Task: estimate the DFT-r2SCAN result for stannite Cu₂HgGeS₄ (space group I4̄2m).
Answer: G 29 GPa and Young's modulus 77 GPa